Calculated properties

HfO2 (monoclinic, (001) orientation) on SiO2 (amorphous), O vacancy (charge 0; 1.8 Å into the monoclinic HfO2 from the interface; nearest its centre are Hf at 1.9 Å, Hf at 2.1 Å and Hf at 2.2 Å) in a stack
functional: PBEsol on HSE06 geometries
remark: atoms' shifts narrowly missed their lab check; one small model of the interface
defect-induced initial-state Hf 4f core-level shift for one atom 1.9 Å from the defect center: 0.07 eV
defect-induced initial-state Hf 4f core-level shift for one atom 2.1 Å from the defect center: -0.01 eV
defect-induced initial-state Hf 4f core-level shift for one atom 2.2 Å from the defect center: -0.24 eV
change in O 1s binding energy on introducing the defect (initial-state model, single atom, lower in value of 2 kinds of site 2.5 Å from the defect centre): 0.17 eV
defect-induced initial-state O 1s binding-energy shift for one atom 2.5 Å from the defect center (higher-valued of 2 site types at that distance): 0.30 eV
change in O 1s binding energy on introducing the defect (initial-state model, single atom, lower in value of 2 kinds of site 2.8 Å from the defect centre): 0.02 eV

amorphous HfO2 film with TiN(001) top and bottom electrodes and 5.2 × 10¹⁴ cm⁻² of extra oxygen, La on Hf's site (2.9 Å into the amorphous HfO2 from the electrode's outer plane; nearest its centre are La at 0.0 Å, O at 2.3 Å and O at 2.3 Å) in a stack
functional: PBEsol on r2SCAN geometries
remark: atoms' shifts narrowly missed their lab check; one small model of the interface; the stack has a lower, rebuilt form; includes a wider rearrangement of the stack; atoms move off their sites
defect-induced initial-state Hf 4f core-level shift for one atom 3.5 Å from the defect center: -0.84 eV
defect-induced initial-state Ti 2p core-level shift for one atom 3.5 Å from the defect center: -0.04 eV
defect-induced initial-state Ti 2p core-level shift for one atom 3.6 Å from the defect center: -0.17 eV
defect-induced initial-state Ti 2p core-level shift for one atom 3.7 Å from the defect center: -0.07 eV